Simulation summary

When SiH2 on bare NiSi(010), Miller indices referred to the Pnma cell with b as the short axis (coverage 0.89 × 10¹⁴ cm⁻², molecular state) is calculated with RPBE (remark: the thin slab distorts; the surface is metastable, as it has a lower form; at best metastable, as a reacted form is lower in r2SCAN+rVV10; a bond of the surface opens), the min. d(Si–Ni), adsorbate Si to surface Ni is 2.31 Å.
When SiH2CH3 adsorbed on Ni-terminated δ-Ni2Si(100) (axes b < a < c) is calculated with rev-vdW-DF2, the minimum bond length from adsorbed-species silicon to surface nickel is 2.26 Å, the minimum bond length from adsorbed-species hydrogen to surface nickel is 1.62 Å, the adsorbate C–H bond length is 1.10 Å, the adsorbate C–Si bond length is 1.88 Å and the adsorbate Si–H bond length is 1.67 Å.
When SiH2(NMe2)2 adsorbed on bare NiAl(110) (coverage 1.08 × 10¹⁴ cm⁻², molecular state) is calculated with vdW-DF2, the min. d(Si–Ni), adsorbate Si to surface Ni is 2.37 Å.